{"compound": "silicon (Si)", "space_group": "No. 227", "system": "O_Si at the 90° Shockley partial, Burgers vector 1/6⟨112⟩, line along ⟨110⟩, glide plane (111), core structure: glide set, with the double-period reconstruction, one defect per 15.4 Å of line", "method": "r2SCAN meta-GGA", "remark": "this method missed its lab check", "defect–dislocation binding energy for q = 0, positive for attraction [eV]": 2.07}
{"compound": "silicon carbide (SiC)", "space_group": "No. 186", "system": "N_C at the C core of the basal-plane 90° Shockley partial dislocation, 4H polytype, Burgers vector 1/3⟨1-100⟩, line along ⟨11-20⟩, glide plane (0001), core structure: glide set, with the single-period reconstruction, one defect per 12.3 Å of line", "method": "dielectric-dependent r2SCAN hybrid on r2SCAN geometries", "remark": "the same calculation in r2SCAN missed its lab check in Si; the clean core has a lower form, which was corrected for", "defect–dislocation binding energy for q = +1, positive for attraction [eV]": 0.55}